First-principles data

W(110), with half a layer of O in threefold hollows (2×1), surface W atom (bonded to 2 O and 10 W, and to N of the adsorbate; 1.1 Å below the adsorbate-free surface's top heavy atom) beside the adsorbed product of the step N2H4 → NHNH2* + H* (N2H4 dissociates at a bond to H), coverage 0.88 per nm²; RPBE ΔSCF on r2SCAN+rVV10 geometries (remark: its lab check passed, but had no case like this; the product may have lower forms); W 4f7/2 BE (vs. E$_{F}$, one-point calibration to experiment): 31.81 eV; W 4f7/2 CLS relative to the substrate component: 0.42 eV